formula, case, theory, remark, result
reaction Ni(acac)2* → Ni(CH3C(O)CC(CH3)O)(acac)* + H* on Al/Ni-terminated NiAl(110) precovered with 1.2 acac per nm², "1.64 nm² cell, acac: acetylacetonate", harmonic transition-state theory on RPBE//rev-vdW-DF2, "the barrier may be far too high, as the path may not begin at the reactant's lowest pose; may be too fast, as any rise to the separated fragments isn't counted; the reactant is unbound in this method, so this means little", log10 of the rate constant of the forward reaction in s⁻¹ at 200 °C -1.4; log10 of the rate constant of the forward reaction in s⁻¹ at 300 °C 1.0; log10 of the rate constant of the forward reaction in s⁻¹ at 400 °C 2.7
reaction MoO(PhEt)* → MoO* + PhEt* on Mo(110), PhEt: ethylbenzene, harmonic transition-state theory on rev-vdW-DF2, "this method missed its lab check on barriers; an adsorbate's ring lies on the surface, and has nearly left its metal; the saddle has no imaginary mode on a rigid slab", log10 of the rate constant of the forward reaction in s⁻¹ at 200 °C 5.7; log10 of the rate constant of the forward reaction in s⁻¹ at 300 °C 6.9; log10 of the rate constant of the forward reaction in s⁻¹ at 400 °C 7.8
reaction Si3H8* → SiH3SiHSiH3* + H* on Ni-terminated δ-Ni2Si(100) (axes b < a < c) precovered with 2.9 PF3 per nm², 1.05 nm² surface supercell, harmonic transition-state theory on rev-vdW-DF2, "this method missed its lab check on clean surfaces' barriers; the layer rearranges into a higher form than its reference, and a lower one may exist; an adsorbate has partly split; it may split as it lands", log10 of the rate constant of the forward reaction in s⁻¹ at 200 °C 12.4; log10 of the rate constant of the forward reaction in s⁻¹ at 300 °C 12.5; log10 of the rate constant of the forward reaction in s⁻¹ at 400 °C 12.7
(CH3)2NNH2* → N(CH3)2* + NH2* on NH-precovered Rh(111) (7.9 NH/nm²), 1.01 nm² surface supercell, harmonic transition-state theory on r2SCAN+rVV10//rev-vdW-DF2, "the same calculation in rev-vdW-DF2 missed its lab check on clean surfaces' barriers; the layer rearranges into a higher form than its reference, and a lower one may exist; the slab's lower magnetic state isn't used; may be too fast, as any rise to the separated fragments isn't counted", "log10 of the rate constant of the forward reaction in s⁻¹ at 200 °C -0.5; log10 of the rate constant of the forward reaction in s⁻¹ at 300 °C 1.5; log10 of the rate constant of the forward reaction in s⁻¹ at 400 °C 3.0; log10 of the reactive sticking coefficient at 300 °C, neglecting site blocking by the layer -8.9"
reaction MoH2Cp2* + H* → MoH2(Cp)* + CpH* on Si-terminated Mo5Si3(110), -, harmonic transition-state theory on rev-vdW-DF2, "this method missed its lab check on barriers; the path may rise further; only an estimate, as no saddle converged", "log10 of the forward rate constant in site⁻¹ s⁻¹ at 200 °C and unit coverages -0.7; log10 of the forward rate constant in site⁻¹ s⁻¹ at 300 °C and unit coverages 1.9; log10 of the forward rate constant in site⁻¹ s⁻¹ at 400 °C and unit coverages 3.8; log10 of the reverse rate constant in s⁻¹ at 300 °C, per site at unit coverages -13.0"
surface reaction SiH2Cl2* → SiH2Cl* + Cl* on silicon-terminated Mo3Si(110) precovered with 3.7 N(CH3)2/nm², 1.35 nm² surface supercell, harmonic transition-state theory on RPBE//rev-vdW-DF2, "the layer rearranges into a higher form than its reference, and a lower one may exist; the search may have missed a lower arrangement of the layer", "log10 of the rate constant of the forward reaction in s⁻¹ at 200 °C 4.6; log10 of the rate constant of the forward reaction in s⁻¹ at 300 °C 6.0; log10 of the rate constant of the forward reaction in s⁻¹ at 400 °C 7.0; log10 of the reverse rate constant in s⁻¹ at 300 °C, per site at unit coverages 10.1; log10 of the reactive sticking coefficient at 300 °C, neglecting site blocking by the layer -9.6"
dissociation of adsorbed HCOOH into adsorbed CHOH and O on Cl-precovered Ru(0001) (5.9 Cl atoms per nm²), 1.02 nm² surface supercell, harmonic transition-state theory on RPBE//rev-vdW-DF2, -, log10 of the rate constant of the forward reaction in s⁻¹ at 200 °C -2.4; log10 of the rate constant of the forward reaction in s⁻¹ at 300 °C 0.1; log10 of the rate constant of the forward reaction in s⁻¹ at 400 °C 1.9
dissociation of adsorbed N2H4 into adsorbed NH2NH and H on CH2CHCH2-precovered Ir(211) (1.8 CH2CHCH2 per nm²), 1.09 nm² surface supercell, harmonic transition-state theory on r2SCAN+rVV10//rev-vdW-DF2, the same calculation in rev-vdW-DF2 missed its lab check on clean surfaces' barriers, "log10 of the rate constant of the forward reaction in s⁻¹ at 200 °C 8.7; log10 of the rate constant of the forward reaction in s⁻¹ at 300 °C 9.4; log10 of the rate constant of the forward reaction in s⁻¹ at 400 °C 9.9; log10 of the reverse rate constant in s⁻¹ at 300 °C, per site at unit coverages 1.3"
the reaction Ti(C6H6)2* → Ti(C6H6)* + C6H6* on Si-terminated C54-TiSi2(111) precovered with 8.8 Cl per nm², 1.82 nm² cell, harmonic transition-state theory on optB88-vdW//rev-vdW-DF2, "the same calculation in rev-vdW-DF2 missed its lab check on clean surfaces' barriers; the surface itself rearranges; an adsorbed state may be short-lived; the layer has a lower arrangement that the search missed; the barrier may be far too high, as the path may not begin at the reactant's lowest pose; the layer rearranges into a higher form than its reference, and a lower one may exist; may include a further rebuilding of the surface; DFT didn't follow the whole path; may be too fast, as any rise to the separated fragments isn't counted", log10 of the rate constant of the forward reaction in s⁻¹ at 200 °C 10.5; log10 of the rate constant of the forward reaction in s⁻¹ at 300 °C 10.9; log10 of the rate constant of the forward reaction in s⁻¹ at 400 °C 11.1
reaction Cu(hfac)* + H* → Cu* + Hhfac* on Al/Cu-terminated η2-CuAl(001) (axes b < c < a), "Hhfac: hexafluoroacetylacetone (enol), hfac: hexafluoroacetylacetonate", harmonic transition-state theory on RPBE//rev-vdW-DF2, "the saddle is only one stage's, and another may be higher; DFT didn't follow the whole path", "log10 of the forward rate constant in site⁻¹ s⁻¹ at 200 °C and unit coverages -2.4; log10 of the forward rate constant in site⁻¹ s⁻¹ at 300 °C and unit coverages 0.3; log10 of the forward rate constant in site⁻¹ s⁻¹ at 400 °C and unit coverages 2.2; log10 of the reverse rate constant in s⁻¹ at 300 °C, per site at unit coverages 4.4"
reaction Ni(CH2CHCH2)(Cp)* → Ni(CH2CHCH)(Cp)* + H* on Ni/Si-terminated NiSi(111) precovered with 7.8 Ni per nm², 1.16 nm² surface supercell, harmonic transition-state theory on r2SCAN+rVV10//rev-vdW-DF2, "the same calculation in rev-vdW-DF2 missed its lab check on clean surfaces' barriers; an adsorbed state may be short-lived; the barrier may be far too high, as the path may not begin at the reactant's lowest pose; may be too fast, as any rise to the separated fragments isn't counted", log10 of the rate constant of the forward reaction in s⁻¹ at 200 °C 2.0; log10 of the rate constant of the forward reaction in s⁻¹ at 300 °C 3.9; log10 of the rate constant of the forward reaction in s⁻¹ at 400 °C 5.3
the reaction Ta(NH)F5* → Ta(NH)F4* + F* on N-terminated ε-TaN(10-11), -, harmonic transition-state theory on RPBE//rev-vdW-DF2, -, "log10 of the rate constant of the forward reaction in s⁻¹ at 200 °C 12.9; log10 of the rate constant of the forward reaction in s⁻¹ at 300 °C 12.9; log10 of the rate constant of the forward reaction in s⁻¹ at 400 °C 12.9; log10 of the reverse rate constant in s⁻¹ at 300 °C, per site at unit coverages -0.8"
surface step SiH4* + F* → SiH3* + HF* on Si-terminated tetragonal MoSi2(112) with 9.7 F per nm² already adsorbed, 1.24 nm² surface supercell, harmonic transition-state theory on rev-vdW-DF2, "this method missed its lab check on clean surfaces' barriers; the surface itself rearranges; the layer rearranges into a higher form than its reference, and a lower one may exist; may include a further rebuilding of the surface", "log10 of the forward rate constant in site⁻¹ s⁻¹ at 200 °C and unit coverages -12.0; log10 of the forward rate constant in site⁻¹ s⁻¹ at 300 °C and unit coverages -7.8; log10 of the forward rate constant in site⁻¹ s⁻¹ at 400 °C and unit coverages -4.8; log10 of the reverse rate constant in s⁻¹ at 300 °C, per site at unit coverages -0.3"
surface reaction CH2CH(CH)O_ads → CH2CHO_ads + CH_ads over Pt(111), -, harmonic transition-state theory on r2SCAN+rVV10//rev-vdW-DF2, the same calculation in rev-vdW-DF2 missed its lab check on barriers, "log10 of the rate constant of the forward reaction in s⁻¹ at 200 °C 8.3; log10 of the rate constant of the forward reaction in s⁻¹ at 300 °C 9.3; log10 of the rate constant of the forward reaction in s⁻¹ at 400 °C 9.9; log10 of the reverse rate constant in s⁻¹ at 300 °C, per site at unit coverages -4.1"
reaction Al(CH3CH(CH2)CH3)3Cl* → Al(CH3CH(CH2)CH3)3* + Cl* on Al/Cu-terminated θ-CuAl2(101), -, harmonic transition-state theory on RPBE//rev-vdW-DF2, -, "log10 of the rate constant of the forward reaction in s⁻¹ at 200 °C 7.0; log10 of the rate constant of the forward reaction in s⁻¹ at 300 °C 8.1; log10 of the rate constant of the forward reaction in s⁻¹ at 400 °C 8.8; log10 of the reverse rate constant in s⁻¹ at 300 °C, per site at unit coverages 7.5"
surface reaction Al(CH3CH(CH2)CH3)(acac)(ads) → Al(acac)(ads) + CH3CH(CH2)CH3(ads) on the Al/Ru termination of RuAl(110), acac: acetylacetonate, harmonic transition-state theory on rev-vdW-DF2, this method missed its lab check on barriers, "log10 of the rate constant of the forward reaction in s⁻¹ at 200 °C 2.0; log10 of the rate constant of the forward reaction in s⁻¹ at 300 °C 4.2; log10 of the rate constant of the forward reaction in s⁻¹ at 400 °C 5.7; log10 of the reverse rate constant in s⁻¹ at 300 °C, per site at unit coverages 4.2"
elementary step Zr(CH3C(CH2)CH3)Cl3* → ZrCl3* + CH3C(CH2)CH3* on Al-terminated D0_23 ZrAl3(110), -, harmonic transition-state theory on r2SCAN+rVV10//rev-vdW-DF2, the same calculation in rev-vdW-DF2 missed its lab check on barriers, "log10 of the rate constant of the forward reaction in s⁻¹ at 200 °C -0.4; log10 of the rate constant of the forward reaction in s⁻¹ at 300 °C 2.1; log10 of the rate constant of the forward reaction in s⁻¹ at 400 °C 3.8; log10 of the reverse rate constant in s⁻¹ at 300 °C, per site at unit coverages 6.8"
reaction Co(EtCp)2* → Co(EtCp)* + (EtCp)* on Si-terminated CoSi2(111) precovered with 4.7 I per nm², 1.49 nm² surface supercell, harmonic transition-state theory on RPBE//rev-vdW-DF2, "includes a transfer of charge that depends on the cell, and is probably overstated; DFT didn't follow the whole path; may be too fast, as any rise to the separated fragments isn't counted", log10 of the rate constant of the forward reaction in s⁻¹ at 200 °C -16.4; log10 of the rate constant of the forward reaction in s⁻¹ at 300 °C -11.1; log10 of the rate constant of the forward reaction in s⁻¹ at 400 °C -7.4
conversion of adsorbed [CH3][N]1[Si]2[N]([CH3])[C]12[CH3] into adsorbed cyclo[C(CH3)N(CH3)SiN(CH3)] on Ni(111), -, harmonic transition-state theory on r2SCAN+rVV10//rev-vdW-DF2, the same calculation in rev-vdW-DF2 missed its lab check on barriers; an earlier saddle may be higher; further bonds break past the saddle, log10 of the rate constant of the forward reaction in s⁻¹ at 200 °C 2.0; log10 of the rate constant of the forward reaction in s⁻¹ at 300 °C 3.3; log10 of the rate constant of the forward reaction in s⁻¹ at 400 °C 4.2; log10(k_rev/s⁻¹) at 300 °C 9.7
the reaction Si2H6* → 2 SiH3* on Ru/Si-terminated CsCl-type RuSi(110) precovered with 14.4 Si per nm², 0.97 nm² cell, harmonic transition-state theory on rev-vdW-DF2, this method missed its lab check on clean surfaces' barriers; the surface itself rearranges, "log10 of the rate constant of the forward reaction in s⁻¹ at 200 °C 0.0; log10 of the rate constant of the forward reaction in s⁻¹ at 300 °C 2.0; log10 of the rate constant of the forward reaction in s⁻¹ at 400 °C 3.5; log10 of the reverse rate constant in s⁻¹ at 300 °C, per site at unit coverages -3.3; log₁₀ of the surface reaction probability per collision from the gas phase at 300 °C -10.1"
dissociation of SiI2N(C(CH3)(NCH(CH3)2))(CH(CH3)2)* into SiIN(C(CH3)(NCH(CH3)2))(CH(CH3)2)* and I* on Co/Si-terminated CoSi(100), -, harmonic transition-state theory on r2SCAN+rVV10//rev-vdW-DF2, "the same calculation in rev-vdW-DF2 missed its lab check on barriers; close to its periodic image, so may depend on the cell's size; the slab's lower magnetic state isn't used", "log10 of the rate constant of the forward reaction in s⁻¹ at 200 °C 10.7; log10 of the rate constant of the forward reaction in s⁻¹ at 300 °C 11.1; log10 of the rate constant of the forward reaction in s⁻¹ at 400 °C 11.3; log10 of the reverse rate constant in s⁻¹ at 300 °C, per site at unit coverages 3.9"
the reaction Hf(N(CH3)2)4(NH3)* → Hf(N(CH3)2)4(NH2)* + H* on Hf/N-terminated HfN(100), -, harmonic transition-state theory on rev-vdW-DF2, this method missed its lab check on barriers; further bonds break past the saddle, "log10 of the rate constant of the forward reaction in s⁻¹ at 200 °C -1.3; log10 of the rate constant of the forward reaction in s⁻¹ at 300 °C 1.2; log10 of the rate constant of the forward reaction in s⁻¹ at 400 °C 2.9; log10 of the reverse rate constant in s⁻¹ at 300 °C, per site at unit coverages -16.4"
"dissociation of adsorbed Si3H8 into adsorbed SiH3SiHSiH3 and H on the Cl-covered, Si-terminated NbSi2(10-12) surface (9.1 Cl nm⁻²)", 1.53 nm² surface supercell, harmonic transition-state theory on optB88-vdW//rev-vdW-DF2, "the same calculation in rev-vdW-DF2 missed its lab check on clean surfaces' barriers; the surface itself rearranges; an adsorbed state may be short-lived; it may split as it lands; the layer has a lower arrangement that the search missed; the barrier may be too high, as the path starts above the reactants' lowest state; the layer rearranges into a higher form than its reference, and a lower one may exist; the search may have missed a lower arrangement of the layer; may include a further rebuilding of the surface", log10 of the rate constant of the forward reaction in s⁻¹ at 200 °C -13.5; log10 of the rate constant of the forward reaction in s⁻¹ at 300 °C -9.1; log10 of the rate constant of the forward reaction in s⁻¹ at 400 °C -6.1
"elementary step CH3Br* → CH3* + Br* on the Si-terminated ZrSi2(021) surface, axes c < a < b", -, harmonic transition-state theory on optB88-vdW//rev-vdW-DF2, the same calculation in rev-vdW-DF2 missed its lab check on barriers, "log10 of the rate constant of the forward reaction in s⁻¹ at 200 °C 6.1; log10 of the rate constant of the forward reaction in s⁻¹ at 300 °C 7.3; log10 of the rate constant of the forward reaction in s⁻¹ at 400 °C 8.1; log10 of the reverse rate constant in s⁻¹ at 300 °C, per site at unit coverages -12.2; log₁₀ of the surface reaction probability per collision from the gas phase at 300 °C -3.0"